{"formula": "K3SH", "sg": "No. 221", "xc": "DFT (PBEsol)", "crystal density [g cm⁻³]": 2.001, "mean NN distance [angstrom]": 2.706, "cell parameter a [angstrom]": 4.997, "mean distance between the potassium site and the 2 closest atoms [angstrom]": 2.499}
{"formula": "Ti2CN", "sg": "No. 51", "xc": "DFT (r2SCAN)", "crystal density [g cm⁻³]": 5.146, "mean NN distance [angstrom]": 2.133, "cell parameter a [angstrom]": 5.016, "b lattice parameter [angstrom]": 3.007, "unit-cell edge length c [angstrom]": 5.209, "mean distance between the titanium site and the 6 closest atoms [angstrom]": 2.142}
{"formula": "LuAs2O4Cl", "sg": "No. 123", "xc": "hybrid DFT (HSE06)", "crystal density [g cm⁻³]": 6.467, "mean NN distance [angstrom]": 2.194, "cell parameter a [angstrom]": 3.593, "unit-cell edge length c [angstrom]": 8.438, "mean distance between the arsenic site and the 4 closest atoms [angstrom]": 2.017}
{"formula": "diamond cubic Sn", "case": "+3% biaxial strain in the (001) plane", "experimental value": "unstrained Sn (α (gray), Fd-3m): density = 5.77 g/cm³ (293 K)", "xc": "DFT (r2SCAN)", "crystal density [g cm⁻³]": 5.400, "mean NN distance [angstrom]": 2.875, "shortest bond length from Sn to its first coordination sphere [angstrom]": 2.875, "distance from tin to the furthest atom in its first coordination sphere [angstrom]": 2.875, "strain along the (001) plane normal [%]": -2.849}
{"formula": "Co9CuPd2", "sg": "No. 71", "xc": "DFT (r2SCAN)", "crystal density [g cm⁻³]": 9.532, "mean NN distance [angstrom]": 2.508, "cell parameter a [angstrom]": 3.612, "b lattice parameter [angstrom]": 7.141, "unit-cell edge length c [angstrom]": 10.90, "average distance from Pd to its 12 nearest neighbors [angstrom]": 2.567}
{"formula": "W2V2Si3Ge", "sg": "No. 6", "xc": "DFT (r2SCAN)", "crystal density [g cm⁻³]": 9.111, "mean NN distance [angstrom]": 2.487, "cell parameter a [angstrom]": 5.192, "b lattice parameter [angstrom]": 2.979, "unit-cell edge length c [angstrom]": 7.382, "angle β between the conventional lattice vectors a and c [deg]": 90.02}
{"formula": "AlW3", "sg": "No. 123", "xc": "DFT (r2SCAN)", "crystal density [g cm⁻³]": 15.49, "mean NN distance [angstrom]": 2.724, "cell parameter a [angstrom]": 4.338, "unit-cell edge length c [angstrom]": 3.296, "mean distance between the aluminum site and the 8 closest atoms [angstrom]": 2.724}
{"formula": "ScMoFe4", "sg": "No. 216", "xc": "DFT (r2SCAN)", "remark": "doubtful", "crystal density [g cm⁻³]": 7.364, "mean NN distance [angstrom]": 2.578, "cell parameter a [angstrom]": 6.901, "mean distance between the iron site and the 6 closest atoms [angstrom]": 2.440}
{"formula": "BaSrMg3O5", "sg": "No. 44", "xc": "DFT (r2SCAN)", "crystal density [g cm⁻³]": 4.602, "mean NN distance [angstrom]": 2.153, "cell parameter a [angstrom]": 3.517, "b lattice parameter [angstrom]": 4.150, "unit-cell edge length c [angstrom]": 18.68, "average distance from Sr to its 8 nearest neighbors [angstrom]": 2.721}
{"formula": "K2InLiTeSe", "sg": "No. 24", "xc": "DFT (r2SCAN)", "crystal density [g cm⁻³]": 3.518, "mean NN distance [angstrom]": 3.033, "cell parameter a [angstrom]": 6.590, "b lattice parameter [angstrom]": 6.652, "unit-cell edge length c [angstrom]": 17.51, "mean distance between the indium site and the 4 closest atoms [angstrom]": 3.091}
{"formula": "Mg2BeS3", "sg": "No. 9", "xc": "DFT (r2SCAN)", "crystal density [g cm⁻³]": 2.172, "mean NN distance [angstrom]": 2.233, "cell parameter a [angstrom]": 6.578, "b lattice parameter [angstrom]": 11.56, "unit-cell edge length c [angstrom]": 6.509, "angle β between the conventional lattice vectors a and c [deg]": 108.1}
{"formula": "FeNi2Te4", "sg": "No. 12", "xc": "DFT (r2SCAN)", "crystal density [g cm⁻³]": 8.132, "mean NN distance [angstrom]": 2.562, "cell parameter a [angstrom]": 12.48, "b lattice parameter [angstrom]": 3.897, "unit-cell edge length c [angstrom]": 6.638, "angle β between the conventional lattice vectors a and c [deg]": 120.1}
{"formula": "Li2CuVS3Se", "sg": "No. 8", "xc": "hybrid DFT (HSE06)", "crystal density [g cm⁻³]": 2.549, "mean NN distance [angstrom]": 2.258, "cell parameter a [angstrom]": 8.415, "b lattice parameter [angstrom]": 8.644, "unit-cell edge length c [angstrom]": 5.441, "angle β between the conventional lattice vectors a and c [deg]": 92.01}
{"formula": "HfMoSi2C4", "sg": "No. 156", "xc": "DFT (PBEsol)", "crystal density [g cm⁻³]": 6.487, "mean NN distance [angstrom]": 1.942, "cell parameter a [angstrom]": 3.193, "unit-cell edge length c [angstrom]": 10.98, "mean distance between the hafnium site and the 4 closest atoms [angstrom]": 2.125}
{"formula": "SrLaAu2Sb2", "sg": "No. 164", "xc": "DFT (r2SCAN)", "crystal density [g cm⁻³]": 8.605, "mean NN distance [angstrom]": 2.936, "cell parameter a [angstrom]": 4.664, "unit-cell edge length c [angstrom]": 8.850, "mean distance between the gold site and the 3 closest atoms [angstrom]": 2.719}
{"formula": "K4NaAg3O4", "sg": "No. 121", "xc": "DFT (r2SCAN)", "crystal density [g cm⁻³]": 4.642, "mean NN distance [angstrom]": 2.541, "cell parameter a [angstrom]": 5.510, "unit-cell edge length c [angstrom]": 13.36, "average distance from Na to its 4 nearest neighbors [angstrom]": 2.417, "average distance from Ag to its 4 nearest neighbors [angstrom]": 2.492}
{"formula": "AgSnSb", "sg": "No. 46", "xc": "DFT (PBEsol)", "crystal density [g cm⁻³]": 8.291, "mean NN distance [angstrom]": 2.952, "average distance from Sn to its 15 nearest neighbors [angstrom]": 3.414}
{"formula": "Ga2AsP", "sg": "No. 65", "xc": "hybrid DFT (HSE06)", "crystal density [g cm⁻³]": 4.460, "mean NN distance [angstrom]": 2.389, "cell parameter a [angstrom]": 9.541, "b lattice parameter [angstrom]": 9.713, "unit-cell edge length c [angstrom]": 3.942, "average distance from As to its 4 nearest neighbors [angstrom]": 2.457}
{"formula": "Ni2C", "sg": "No. 189", "xc": "DFT (r2SCAN)", "crystal density [g cm⁻³]": 8.386, "cell parameter a [angstrom]": 5.238, "unit-cell edge length c [angstrom]": 3.236, "mean distance between the carbon site and the 9 closest atoms [angstrom]": 2.152}
{"formula": "MgCd2TeSe2", "sg": "C2/m", "xc": "DFT (r2SCAN)", "crystal density [g cm⁻³]": 6.168, "mean NN distance [angstrom]": 2.828, "average distance from Te to its 6 nearest neighbors [angstrom]": 2.963}
{"formula": "KNaMg2Sn4O10F2", "sg": "C2/m", "xc": "DFT (r2SCAN)", "crystal density [g cm⁻³]": 4.137, "mean NN distance [angstrom]": 2.023, "cell parameter a [angstrom]": 5.810, "b lattice parameter [angstrom]": 9.856, "unit-cell edge length c [angstrom]": 11.21, "angle β between the conventional lattice vectors a and c [deg]": 101.6}
{"formula": "Ca3Ga2As4", "sg": "No. 15", "xc": "DFT (r2SCAN)", "crystal density [g cm⁻³]": 4.252, "mean NN distance [angstrom]": 2.612, "cell parameter a [angstrom]": 12.97, "b lattice parameter [angstrom]": 10.15, "unit-cell edge length c [angstrom]": 6.636, "angle β between the conventional lattice vectors a and c [deg]": 91.47}
{"formula": "AlTaW4", "sg": "Cmmm", "xc": "DFT (r2SCAN)", "crystal density [g cm⁻³]": 16.19, "mean NN distance [angstrom]": 2.705, "cell parameter a [angstrom]": 4.541, "b lattice parameter [angstrom]": 9.378, "unit-cell edge length c [angstrom]": 4.545, "mean distance between the aluminum site and the 8 closest atoms [angstrom]": 2.795}
{"formula": "LaSiAl3", "sg": "No. 107", "xc": "DFT (r2SCAN)", "crystal density [g cm⁻³]": 4.082, "mean NN distance [angstrom]": 2.709, "cell parameter a [angstrom]": 4.255, "unit-cell edge length c [angstrom]": 11.14, "mean distance between the silicon site and the 5 closest atoms [angstrom]": 2.595}
{"formula": "Ta5NbN6", "sg": "No. 44", "xc": "DFT (r2SCAN)", "crystal density [g cm⁻³]": 13.17, "mean NN distance [angstrom]": 2.086, "cell parameter a [angstrom]": 5.815, "b lattice parameter [angstrom]": 9.014, "unit-cell edge length c [angstrom]": 5.204, "mean distance between the niobium site and the 3 closest atoms [angstrom]": 2.056}
{"formula": "BaGe2", "sg": "R-3m", "experimental value": "BaGe2 (orthorhombic BaSi2 type, Pnma): density = 5.14 g/cm³", "xc": "DFT (r2SCAN)", "crystal density [g cm⁻³]": 5.295, "mean NN distance [angstrom]": 2.886, "cell parameter a [angstrom]": 4.160, "unit-cell edge length c [angstrom]": 17.74, "mean distance between the barium site and the 8 closest atoms [angstrom]": 3.434}
{"formula": "Cd2As2O7", "sg": "No. 15", "xc": "DFT (r2SCAN)", "crystal density [g cm⁻³]": 5.344, "mean NN distance [angstrom]": 1.781, "b lattice parameter [angstrom]": 9.075, "unit-cell edge length c [angstrom]": 9.738, "angle β between the conventional lattice vectors a and c [deg]": 101.7, "average distance from Cd to its 5 nearest neighbors [angstrom]": 2.281}
{"formula": "Sb2OSe2", "sg": "C2/m", "xc": "r2SCAN+D3(BJ)", "crystal density [g cm⁻³]": 5.804, "mean NN distance [angstrom]": 2.362, "cell parameter a [angstrom]": 11.37, "b lattice parameter [angstrom]": 4.106, "unit-cell edge length c [angstrom]": 10.53, "angle β between the conventional lattice vectors a and c [deg]": 103.6}
{"formula": "Cs2LiIrO6", "sg": "No. 225", "xc": "hybrid DFT (HSE06)", "crystal density [g cm⁻³]": 5.969, "mean NN distance [angstrom]": 2.141, "cell parameter a [angstrom]": 8.546, "mean distance between the lithium site and the 6 closest atoms [angstrom]": 2.429}
{"formula": "TiPt2S2Se4", "sg": "P3m1", "xc": "r2SCAN+D3(BJ)", "crystal density [g cm⁻³]": 7.186, "mean NN distance [angstrom]": 2.472, "cell parameter a [angstrom]": 3.614, "unit-cell edge length c [angstrom]": 16.71, "mean distance between the titanium site and the 6 closest atoms [angstrom]": 2.515}
{"formula": "Ta4GaC2P", "sg": "No. 187", "xc": "DFT (r2SCAN)", "crystal density [g cm⁻³]": 12.70, "mean NN distance [angstrom]": 2.311, "cell parameter a [angstrom]": 3.223, "unit-cell edge length c [angstrom]": 12.33, "mean distance between the gallium site and the 12 closest atoms [angstrom]": 3.011}
{"formula": "TiSb2Rh9", "sg": "No. 164", "xc": "DFT (r2SCAN)", "crystal density [g cm⁻³]": 11.44, "mean NN distance [angstrom]": 2.714, "cell parameter a [angstrom]": 5.504, "unit-cell edge length c [angstrom]": 6.738, "mean distance between the antimony site and the 12 closest atoms [angstrom]": 2.761}